Calculated properties

When orthorhombic AgC2N3 [Cmcm, no. 63] is calculated with TPSSh, the calculated min. direct gap is 4.127 eV.